Calculated properties

We ran HSE06+D3 on C6H4S4 (space group P-1) (at 3 GPa) and found that its d_max from S to its first coordination shell is 1.740 Å and its relative change in volume ΔV/V0 is -17.12 %.
We ran HSE06+D3 on orthorhombic silicon(IV) sulfide (space group Ibam, #72) (uniaxially strained by -1% along [001]) and found that its d_max from S to its first coordination shell is 2.122 Å and its avg. transverse strain εT is 0.034 %.
We ran PBEsol on orthorhombic Zn2Cd2SSeTe2 (space group Amm2, #38) (-1.6% biaxial strain parallel to (001)) and found that its d_max from S to its first coordination shell is 2.543 Å and its out-of-plane strain normal to (001) is 2.030 %.
We ran r2SCAN+D3(BJ) on triclinic elemental sulfur (space group P-1, #2) (under 0.5 GPa) and found that its d_max from S to its first coordination shell is 2.053 Å and its relative change in volume ΔV/V0 is -3.984 %.